DFT (r2SCAN) gives SrZn4O5 [P63mc] a magnetic moment per atom of 0.00 Bohr magnetons per atom. DFT (r2SCAN) predicts that La4Ag [I4/m, #87] has a formation enthalpy of -0.10 eV atom⁻¹. DFT (r2SCAN) gives AcIr6Si4 [P-6m2, #187] an atomic volume of 15.3 Å3/atom. DFT (r2SCAN) gives Ag8Mg3PdGa4F28 [P1, #1] an atomic volume of 13.1 Å3/atom. DFT (r2SCAN) gives Zn15TcO16 [Cm, #8] (remark: the magnetic order is undecided) a magnetic moment per atom of 0.00 Bohr magnetons per atom. DFT (r2SCAN) gives Hf2Ni12P7 [P-6, #174] a B0 of 210 GPa. r2SCAN+U predicts that the (11-20) surface of hexagonal FeInO3 [P63/mmc] has a γ_surf of 1.39 J m⁻². r2SCAN+rVV10 gives Sc2RuCu [P4/mmm, #123] a formation enthalpy of -0.48 eV atom⁻¹. DFT (r2SCAN) gives the (21-30) surface of Sc3SiN2 [P63/mmc] a γ_surf of 1.72 J m⁻². r2SCAN, at 300 K with vibrations gives NaBiTi2O6 [R3] a r2SCAN volume at 300 K including vibrational effects of 11.88 Å3/atom. r2SCAN+U predicts that MnAl2O4 spinel has a computed minimum direct energy gap of 3.69 eV. hybrid DFT (HSE06) predicts that Ba5Ti2N6 [P-1, #2] has a computed minimum direct energy gap of 2.49 eV, a computed band gap including spin-orbit coupling of 2.41 eV, a mass density of 5.54 g/cm^3 and an E_hull (compound itself excluded from the hull) of -38 meV per atom. hybrid DFT (HSE06) predicts that Ca26MgF54 [Fm-3m, #225] has a computed band-gap energy of 9.36 eV. DFT (r2SCAN) predicts that the (001) facet of Ca5Pd2Sb [I4/mcm, #140] (remark: on the Sb side of (001), with the saddle 0.54 eV below the gas) has a kinetic barrier to dissociative adsorption of H2S gas with the r2SCAN meta-GGA of 0.00 eV. DFT (r2SCAN) predicts that a P interstitial in V5SiC2 [I4/mcm, #140] (remark: with one Si atom pushed out of its site) has a V(host + one P atom) − V(host) of 12.9 Å³. DFT (r2SCAN) gives the (111) facet of HfSnO4 [P2/c, #13] a γ_surf of 1.39 J m⁻².